La7Ge2As5 in Cmmm
functional: r2SCAN+rVV10
net magnetization: 0.00 μ_B/atom

TlY(CO3)2 in R-3
functional: r2SCAN
calculated band gap: 4.60 eV

RbSbB6O12 in R-3c
functional: r2SCAN+rVV10
net magnetization: 0.00 μ_B/atom

Cd2Os(CN)6 in P-31m
functional: r2SCAN
electronic contribution to the dielectric constant: 3.82